DFT results

Formula  Symmetry  Case  Method  Result
RuO₂  P4₂/mnm  (100) surface plane, 11.2 Å film  PBEsol  ⟨dNN⟩ 1.913 Å; extent of the slab's atomic coordinates along the surface normal 10.85 Å; closest atom–atom distance 1.880 Å
Hf5SiN8  F-43m  neutral Si-on-N antisite (next to 4 Hf), 28-atom cell  PBE  average outward relaxation of the first-neighbor shell around the defect 0.400 Å; largest atomic shift in the host crystal 1.195 Å